DFT results

According to r2SCAN meta-GGA, La₃Pt₃InSn₂ (No. 38) has a formation energy of -1.16 eV atom⁻¹. According to PET-OMat-S (machine-learned potential), BaAu₂SnSe₂S₂ (No. 5) has a formation energy of -0.74 eV atom⁻¹. At the PET-OMat-S (machine-learned potential) level, Rb₃NbSe₂Te₂ (No. 42) shows a formation energy of -0.97 eV atom⁻¹. According to r2SCAN meta-GGA, Ir₂Co₃ (No. 139) (remark: doubtful) has a formation energy of 0.04 eV atom⁻¹. At the r2SCAN meta-GGA level, Co₂ZrGe₂ (No. 139) shows a formation energy of -0.43 eV atom⁻¹. According to r2SCAN meta-GGA, ZrTi₂WC₄ (No. 12) has a formation energy of -0.79 eV atom⁻¹. At the r2SCAN meta-GGA level, TiPt₂Ga (No. 194) shows a formation energy of -0.91 eV atom⁻¹. According to DFT (PBEsol), KGaTe2 (I-42d) has a formation energy of -0.62 eV atom⁻¹. According to HSE06 hybrid DFT, Hf₄InC₂As (No. 187) (remark: doubtful: it includes the strain energy of another functional's geometry) has a formation energy of -0.95 eV atom⁻¹. At the SevenNet-0+D3(BJ) (machine-learned potential) level, Sr₂Ag₂ZrSe₂S₃ (No. 12) shows a formation energy of -1.38 eV atom⁻¹. At the DFT-LDA level, Sr₃CaZr₄N₈ (No. 12) (remark: doubtful: it includes the strain energy of another functional's geometry) shows a formation energy of -1.77 eV atom⁻¹. According to r2SCAN meta-GGA, Sc3Rh4Cu (R-3m) has a formation energy of -0.85 eV atom⁻¹.